PBEsol ΔSCF on r2SCAN+rVV10 geometries predicts that a C atom (in C4H10Ga; bonded to 3 H and C; one of 2 alike) of the adsorbed product of the step GaEt3 → GaEt2* + Et* on bare TiN(100) (coverage 0.86 per nm²) (remark: not checked against measurements; the product may have lower forms; the hole is probably overscreened in this small cell; a charge-transfer final state, so the main line may lie higher) has a C 1s core-level shift vs. C bonded to 3 H and C in gaseous TEGa (adsorbate-free surface work function added) of -1.94 eV.
LAK on r2SCAN geometries gives an O atom (bonded to 4 In; 2.77 Å from the defect) at interstitial H (charge -1; as H on metal; nearest metals In at 1.8 Å, Zn at 2.2 Å, Zn at 2.5 Å, In at 2.7 Å and In at 3.0 Å) in a-InZnO (In:Zn = 2:1) (remark: such values missed their lab check; a learned potential made the glass; usually not the lowest form at this charge; includes a lasting rearrangement of the glass) a ¹⁷O NMR quadrupolar coupling parameter C_Q of 2.06 MHz.
rev-vdW-DF2 gives H loss from adsorbed Ni(CH2CHCH2)2 to give Ni(CH2CHCH2)(CH2CHCH)* and H* on the Ni/Si termination of NiSi(111) in the presence of preadsorbed Si (2.6 atoms nm⁻²) (1.16 nm² cell) (remark: this method missed its lab check on clean surfaces' barriers; the barrier may be too low, as DFT didn't follow the whole path; it binds differently on the clean surface) a ΔΔE_TS (covered − clean, each vs. gas phase) of 1.53 eV.
r²SCAN gives a Br-for-P substitution in InAlP2 (space group P-4m2) a Bader charge on Br for defect charge state q = +2 of -0.76 e and a Bader charge on Br for defect charge state q = 0 of -0.88 e.
HSE06 gives Pt in an interstitial position in orthorhombic perovskite PbZrO3 (space group Pbam) (remark: a lower state may be missing; spin-orbit coupling matters here, and is left out; less sure for a partly filled d or f shell; the host's gap is unsure; this method missed its lab check) a transition level (4+/3+) above E_v of 0.73 eV, a transition level (4+/3+) below E_c of 3.20 eV, a triple donor level (3+/2+) above E_v of 1.07 eV, a triple donor level (3+/2+) below E_c of 2.85 eV, a transition level (2+/0) above E_v of 2.08 eV and a transition level (2+/0) below E_c of 1.85 eV.
r²SCAN gives a substrate-free layer, 0.62 nm thick, parallel to the (110) plane of Al2Sc (space group Fd-3m) (5 atomic layers, both faces Al-terminated, 300 K, current along [1-10], by projection on atomic spheres) (remark: magnetic here, unlike the bulk, perhaps spuriously; functionals differ widely on its moments) a layer-resolved ballistic conductance fraction (layer 1 from the top, Al plane) of 6.2 %, a relative contribution of atomic layer 2 from the top (aluminum and scandium) to the ballistic conductance of 42.1 % and a layer-resolved ballistic conductance fraction (layer 3 from the top, Al plane) of 3.4 %.
G0W0@ωB97X-D3(BJ)//ωB97X-D3(BJ) predicts that gaseous SiH2Cl (name: chlorosilyl radical) (remark: not checked against measurements) has an E_B of occupied level 7 (numbered from the HOMO, degenerate levels grouped) of 17.6 eV, an E_B of occupied level 8 (numbered from the HOMO, degenerate levels grouped) of 18.2 eV and an E_B of occupied level 9 (numbered from the HOMO, degenerate levels grouped) of 25.6 eV.
r2SCAN on r2SCAN+rVV10 geometries predicts that a Co atom (bonded to 7 C, and to Ir of the surface) of intact adsorbed CoCp(CO)2 on Ir(111), with a quarter layer of O in fcc hollows (2×2) (coverage 0.98 per nm²) (remark: at best metastable, as a reacted form is lower; a bond of the surface opens) has a ground-state Bader charge of Co of 0.60 e, a Bader charge on Co in the core-hole state, including the charge of the hole of 0.45 e and a Bader electron gain ΔN of the adsorbate in response to core ionization (overestimates the transferred charge) of 1.05.
HSE06 gives H interstitial near the Ge(111) interface with GeO2 (2.9 Å into the Ge from interface 1, bonded to 1 Ge at charge +1, bonded to 1 Ge at charge -1) (remark: one site in one model; this method missed its lab check; includes rebonding) a vertical CTL (0 → -1) referenced to the Ge VBM of 0.85 eV, an E(q = -1, geometry of q = 0) − E(q = -1, relaxed geometry) of 0.52 eV, a vertical CTL (-1 → 0) referenced to the Ge VBM of -0.09 eV, an E(q = 0, geometry of q = -1) − E(q = 0, relaxed geometry) of 0.42 eV and a 1D configuration coordinate offset ΔQ, charge states 0/-1 of 9.0 amu^½ Å.
RPBE on r2SCAN geometries predicts that vacancy-mediated migration of K in MoSi2 (space group I4/mmm) (on Si's site, paired with a vacancy of Si) (remark: not checked against measurements; activation energies built on it missed their lab check) has a migration energy in the (001) plane of 1.39 eV, an upper-bound activation energy for migration in three dimensions of 2.20 eV and a highest transition-state energy among the impurity hops, referenced to the ground-state impurity–vacancy complex of 0.24 eV.
HISS gives Bi on Ge's site next to P on Ge's site in diamond-cubic Ge (space group Fd-3m) (net spin 0 μB at charge +2 and 1 μB at charge +1) (remark: one charge is never the lowest (negative U); the pair isn't bound at some charges; from an extrapolated curve; such values missed their lab check) a Franck–Condon energy E_FC in final charge state +1, from the ground-state geometry of initial charge state +2 of 0.18 eV and an electron–phonon coupling strength (Huang–Rhys factor) in charge state +1, from the geometry of charge state +2 of 14.
r2SCAN with HSE06 band edges predicts that a Pt-for-In substitution in InAl3P4 (space group P-43m) (an ordered alloy) (remark: such peaks were too low in GaN) has a peak photon energy emitted if hole capture by the -1 charge state is radiative of 1.19 eV.